First-principles data

Task: estimate the DFT (PBE) result for a two-dimensional (2D) nanosheet of ordered W0.5Mo0.5Se2 (in-plane uniaxial ε = +1.5%, ⊥ shortest lattice translation, other dimensions kept constant).
Answer: ionization energy 5.24 eV

Q: What does DFT (PBEsol) give for Ba2CeWS6 [P4/mmm]?
A: The volume per atom is 24.9 Å3/atom.

Task: estimate the rev-vdW-DF2 result for NbTi2W3N6 [P3m1].
Answer: calculated bandgap energy 0.00 eV

Task: estimate the DFT (PBE) result for Ba3SnTi2O9 [Cmmm].
Answer: conduction-band effective mass 2.06 m_e

Q: What does DFT (PBE) give for Zr10Al3P3 [P-62m]?
A: The ΔE_f is -0.76 eV/atom.

Q: What does r2SCAN meta-GGA give for LaHg3 [Pm-3m]?
A: The density of states within about 0.2 eV of the Fermi energy is 1.046 states/eV per atom and the mean Fermi velocity ⟨v_F⟩ is 4.253 10⁵ m/s.

Q: What does SevenNet-l3i5 (machine-learned potential) give for TlBiS2 [R-3m] (remark: without LO-TO splitting)?
A: The highest optical phonon frequency at Γ is 225 cm⁻¹.

Task: estimate the RPBE result for Mn4GeS8 [F-43m].
Answer: density of states within about 0.4 eV of the Fermi energy 0.312 states/eV per atom, spin polarisation near the Fermi level 29.77 % and maximum local spin moment 1.001 Bohr magnetons

Q: What does SevenNet-0 (machine-learned potential) give for ordered Hf0.2Zr0.8Se2 [I4/m]?
A: The K_0 is 99 GPa.

Task: estimate the MACE-MPA-0+D3(BJ) (machine-learned potential) result for LaAgTi2O6 [P4/mmm] ((001) biaxial strain, ε = +2.4%).
Answer: strain energy E_s 13.07 meV atom⁻¹ and average in-plane stress (tensile positive) 7.138 GPa

Task: estimate the r2SCAN meta-GGA result for PbTiS3 [Pm-3m] (under 3 GPa).
Answer: calculated bandgap energy 0.00 eV

Task: estimate the PET-MAD-S 1.6+D3(BJ) (machine-learned potential) result for Ta2Nb4AsP5 [Imm2] (uniaxial [001] strain of +3%).
Answer: volume per atom 16.1 Å3/atom